First-principles data

We ran DFT-PBE on TiNbAlC (space group P-3m1, No. 164) and found that its average DOS within approximately ±0.4 eV of the Fermi level is 0.351 states/eV per atom. We ran DFT-PBE on the (100) surface of W2MoSi6 (space group C2/m) (15.7 Å film) and found that its average DOS within approximately ±0.2 eV of the Fermi level is 0.348 states/eV per atom.